Calculated properties

1. perovskite-phase BaTiO₃ with Zr occupying 1 of the Ti sites in 8 formula units, sp. gr. R3m, zero applied stress, pseudo-cubic basis with c ≥ b ≥ a: PBEsol on r2SCAN+rVV10 geometries (remark: not checked against measurements) mean Born effective charge Z*_aa of Ba 2.79 e, mean Ba BEC along b 2.79 e, mean barium Born dynamical charge along c 2.79 e, mean Born effective charge Z*_aa of Ti 6.00 e, mean Ti BEC along b 6.00 e, mean titanium Born dynamical charge along c 6.00 e
2. perovskite-type BaZrO₃, (001) film at +3% biaxial strain, space group Ima2, pseudocubic axes a ≤ b: PBEsol on r2SCAN+rVV10 geometries (remark: not checked against measurements; its symmetry isn't settled) mean Born effective charge Z*_aa of Ba 2.73 e, mean Ba BEC along b 2.73 e, mean barium Born dynamical charge along c 2.72 e, mean Born effective charge Z*_aa of Zr 5.94 e, mean Zr BEC along b 5.94 e, mean zirconium Born dynamical charge along c 6.43 e
3. rutile-phase TiO₂ containing 1 Ba and 2 Ta in place of Ti atoms per 16 formula units, energetically most favorable arrangement found, stress-free (P1), referred to the ideal rutile cell with a ≤ b: PBEsol on r2SCAN+rVV10 geometries (remark: not checked against measurements; the rutile cell is partly reconstructed; the rutile cell can't hold a distortion that may lower it) mean Born effective charge Z*_aa of Ba 2.85 e, mean Ba BEC along b 2.99 e, mean barium Born dynamical charge along c 3.41 e, mean Born effective charge Z*_aa of O -2.86 e, mean O BEC along b -2.92 e, mean oxygen Born dynamical charge along c -3.44 e